Calculations on a surface O atom (bonded to H and Hf, and to Ta of the adsorbate; 0.1 Å above the adsorbate-free surface's top heavy atom) beside the adsorbed product of the step O-H* + Ta(NMe2)5 → O-Ta(NMe2)4* + HNMe2 on surface-hydroxylated m-HfO2(-111) (2.3 OH_t and 2.3 OH_br per nm²) (surface coverage 0.76 nm⁻²) with r2SCAN on r2SCAN+rVV10 geometries (remark: the product may have lower forms) yield an O Bader charge (ground state) of -1.30 e and a Bader charge on core-ionised O, counting the hole's positive charge of -0.83 e.